| formula | case | theory | remark | energy of a shear domain wall (Frenkel-Kontorova model) [eV/nm] | energy of a tensile domain wall (Frenkel-Kontorova model) [eV/nm] | width of a tensile domain wall (Frenkel-Kontorova model) [nm] |
|---|---|---|---|---|---|---|
| AbbA BccB-to-AbbA CaaC sliding path of the Te-In-In-Se-Se-In-In-Te (bottom to top) In2SeTe bilayer of GaSe-type layers | site order: bottom to top, uppercase = anion | rev-vdW-DF2 | not checked against measurements; sensitive to the choice of valence shells | 0.695 | 1.139 | 4.97 |